Calculated properties

Within DFT-r2SCAN, a Zn atom (bonded to 3 O and 1 H; to 5 O without the defect; 1.68 Å from the defect) at an O vacancy holding two H (charge 0; as two H on metals; the missing O was bonded to 1 Ga and 3 Zn; nearest metals Ga at 1.6 Å, Zn at 2.1 Å, Zn at 2.2 Å, Zn at 3.0 Å and Zn at 3.5 Å) in amorphous GaZnO_x (Ga/Zn = 1/5) (remark: not checked against measurements; a learned potential made the glass; includes a lasting rearrangement of the glass; with the core hole its sign may differ) is found to have a Zn 1s BE shift (initial state only) vs. mean Zn BE of the defect-free film of -0.05 eV and an initial-state zinc 1s core-electron binding energy minus that of the same atom without the defect of 0.01 eV.

A Zn atom (bonded to 5 O; 3.96 Å from the defect) at an O vacancy (charge +2; the missing O was bonded to 4 Zn; nearest metals Zn at 1.9 Å, Zn at 2.0 Å, Zn at 2.1 Å, Zn at 2.9 Å and Zn at 3.3 Å) in amorphous In-Zn oxide (In:Zn = 1:5) was studied in DFT-r2SCAN (remark: not checked against measurements; a learned potential made the glass; without the cell's charged background, about 0.2 eV higher per unit of positive charge; with the core hole its sign may differ), where its Zn 1s BE shift (initial state only) vs. mean Zn BE of the defect-free film equals -0.45 eV and its initial-state zinc 1s core-electron binding energy minus that of the same atom without the defect equals -0.12 eV.

Within DFT-r2SCAN, a Zn atom (bonded to 4 O; 3.77 Å from the defect) at interstitial H (charge +1; as a hydroxyl; nearest metals Zn at 2.3 Å, Zn at 2.4 Å, Ga at 2.5 Å, Zn at 2.8 Å and Zn at 3.0 Å) in amorphous Ga-Zn oxide (Ga:Zn = 1:2) (remark: not checked against measurements; a learned potential made the glass; without the cell's charged background, about 0.2 eV higher per unit of positive charge; with the core hole its sign may differ) is found to have a Zn 1s BE shift (initial state only) vs. mean Zn BE of the defect-free film of 0.05 eV and an initial-state zinc 1s core-electron binding energy minus that of the same atom without the defect of 0.02 eV.